1. BaCeAs$_2$ (barium cerium arsenide) in R-3m, No. 166, temperature: 600, bands: hse06, carriers: holes, doping: 19: perturbation theory (r2SCAN) ion-clamped dielectric constant passed to AMSET 14.0
2. Sb(BO$_3$)(TeO$_3$) in P3, No. 143: r2SCAN+rVV10 incompressibility 69 GPa
3. Mg$_2$Ti$_3$Rh$_2$AuIn$_3$ in I-4m2, No. 119: r2SCAN meta-GGA incompressibility 124 GPa
4. HBO2 in P21, (001) surface: r2SCAN meta-GGA ionization potential 8.33 eV